According to PET-OMAD-S (machine-learned potential), Mg3Sn2S3Te2 (space group #160) (remark: without LO-TO splitting) has a maximum zone-center phonon frequency (no LO-TO splitting) of 306 cm⁻¹.